Computed values

We ran r²SCAN+rVV10 with HSE06 band edges on face-centered cubic Pd(100)/proustite Ag3AsS3(11-20) (remark: this method failed a lab check: a barrier's change between two metals on one substrate) and found that its electron barrier height is 1.43 eV and its hole barrier height is 0.35 eV.
We ran r²SCAN+rVV10 on the tetragonal InGaSb2(112) [zincblende (110)]/chalcopyrite AgAlTe2(110) interface, lattice match 2 and found that its W_sep is 0.94 J/m², its minimum film–substrate interatomic distance is 2.66 Å and its interfacial dipole is -0.14 eV.
We ran r²SCAN+rVV10 on Cd(0001) on CoSi(110) (FeSi structure) and found that its W_sep is 1.41 J/m², its adhesion energy Wad (capped at twice the metal's surface energy) is 0.92 J/m², its wetting angle is 0 degrees and its interface spacing is 2.05 Å.
We ran r²SCAN+rVV10 with HSE06 band edges on a B1 MgO(100)/orthorhombic Ca2Si(100) stack and found that its VBO (MgO relative to Ca2Si) is -4.34 eV and its CBO (MgO relative to Ca2Si) is 1.68 eV.
When a ZrNi2Ga/ZnO(0001) stack is calculated with r²SCAN with HSE06 band edges (remark: this method failed its lab check), the electron barrier height is -0.79 eV and the hole barrier height is 3.29 eV.
When a crystalline Ta electrode on HfO2, interfacial oxygen 7 nm⁻² is calculated with r²SCAN with HSE06 band edges (remark: a learned potential made the glass; doubtful), the hole barrier height is 4.128 eV.
We ran r²SCAN+rVV10 with HSE06 band edges on the Cu(001)/BiOCl(001) interface and found that its electron barrier height is -0.12 eV.
We ran r²SCAN with HSE06 band edges on a FeB4/AlGaN2(0001) stack (remark: this method failed its lab check) and found that its electron barrier height is 1.54 eV and its hole barrier height is 2.64 eV.